Simulation summary

| Compound | Case | Method | Remark | Result |
|---|---|---|---|---|
| amorphous In-Ga oxide (In:Ga = 1:2) | Ga atom (bonded to 5 O at 1.87 to 2.12 Å) (the higher in coupling of 2 such), defect-free, quenched sample 3 | r²SCAN with semicore states | such values missed their lab check; a learned potential made the glass | ⁷¹Ga C_Q -13.6 MHz |
| amorphous Ga-Zn oxide (Ga:Zn = 1:1) | Ga atom (with a share of the trapped electrons; neighbours O at 1.87, 1.88 and 1.95 Å; nearest metal Zn at 2.39 Å; 1.68 Å from the defect) at an O vacancy (charge 0; the missing O was bonded to 2 Ga and 1 Zn; nearest metals Ga at 1.7 Å, Zn at 1.9 Å, Ga at 2.9 Å, Ga at 3.0 Å and Ga at 3.6 Å) | r²SCAN | such values missed their lab check; a learned potential made the glass; includes a lasting rearrangement of the glass | ⁷¹Ga C_Q 21.3 MHz; quadrupolar asymmetry 0.84 |